Calculated properties

Crystal; Symmetry; Functional; Density of states within about 0.2 eV of the Fermi energy [states/eV per atom]; Degree of spin polarisation around EF [%]; max. atomic spin moment ms [Bohr magnetons]
Fe5Ni; Cmmm; PBE; 1.032; 14.00; 2.352